DFT results

Calculations on Cl-site Br (BrCl) (1-fold site) in K₂NbCl₆ (P4/mnc, No. 128) (1 out of 24) with DFT (r2SCAN) yield a substitution energy E_sub of 0.42 eV.
Calculations on W substituting for Hf (6-fold site) in Hf3Co4Ge4 (C2/m) (1 in 9) with DFT (r2SCAN) yield a substitution energy E_sub of 2.88 eV.
Calculations on As substituting for Sn (10-fold site) in In3Au3PdSn2 (P3m1) (1 in 8) with DFT (r2SCAN) yield a substitution energy E_sub of 0.56 eV.
With MACE-MPA-0 (machine-learned potential), we obtain for Ga-site Sn (SnGa) in InGa₂AlSb₄ (P4̄2m, No. 111) (1 out of 8) a substitution energy E_sub of 0.52 eV.
With DFT (r2SCAN), we obtain for Ti substituting for Hf in a sheet of HfZrS2Te2 (1 in 6) a substitution energy E_sub of 0.69 eV.
Calculations on S-site Cl (ClS) in Sn₃Ge₂S₂Se₈ (P3̄m1, No. 164) (1 out of 6) with vdW-DF-cx (remark: doubtful: it includes the strain energy of another functional's geometry) yield a substitution energy E_sub of -0.52 eV.
Calculations on Mn substituting for Pt in RhPtNiGa (F-43m) (1 in 8) with DFT (PBEsol) yield a substitution energy E_sub of 0.28 eV.
With PET-OMAD-S (machine-learned potential), we obtain for Zn substituting for In (9-fold site) in La5In3O (Fmmm) (1 in 12) a substitution energy E_sub of 0.65 eV.
With rVV10, we obtain for Ta-site Hf (HfTa) in 2H-TaS₂ (1 out of 8) a substitution energy E_sub of -0.62 eV.
With DFT (r2SCAN), we obtain for Ti-site Cd (CdTi) in TiAl₂ (C2/m, No. 12) (1 out of 18) a substitution energy E_sub of 2.47 eV.
Calculations on S substituting for Cl (3-fold site) in Y2NCl3 (Pbcn) (1 in 12) with DFT (PBEsol) yield a substitution energy E_sub of 2.82 eV.
With PET-OMat-S (machine-learned potential), we obtain for Pb-site Si (SiPb) in tetragonal PbTiO₃ (1 out of 8) a substitution energy E_sub of 0.01 eV.
Calculations on Si-site Pb (PbSi) in Pd₄SiP (Fddd, No. 70) (1 out of 4) with DFT (r2SCAN) yield a substitution energy E_sub of 1.64 eV.
Calculations on Ni-site Zn (ZnNi) in CaYNi₂As₂ (P6₃/mmc, No. 194) (1 out of 12) with DFT (r2SCAN) yield a substitution energy E_sub of 0.31 eV.
Calculations on Ge-site Ru (RuGe) in LT-TiPtGe (1 out of 8) with DFT (r2SCAN) yield a substitution energy E_sub of 3.85 eV.
With TPSS, we obtain for Ga-site Ge (GeGa) in ScGaAl₂N₄ (Cmmm, No. 65) (1 out of 4) (remark: doubtful: it includes the strain energy of another functional's geometry) a substitution energy E_sub of 2.17 eV.